First-principles data

Q: What does r2SCAN+rVV10 give for a loss peak (mostly the O-H stretch of weakly hydrogen-bonded OH bonded to Si) in the infrared difference spectrum (after less before, reacting groups only, field normal to the surface, 20 cm-1 line width) of the step O-Hf(C5H5)(NMe2)(OH)* + H2O → O-Hf(C5H5)(OH)2* + HNMe2 (earlier: HfCp(NMe2)3 binds at O-H and loses NMe2 as HNMe2, then H2O replaces the grafted group's NMe2 with OH, releasing HNMe2) on OH-terminated α-cristobalite SiO2(101) with 4.9 single Si-OH groups per nm² (computational cell 1.6 nm² in area) (remark: such values missed their lab check in r2SCAN+rVV10; the product may have lower forms)?
A: The harmonic wavenumber is 3677 1/cm.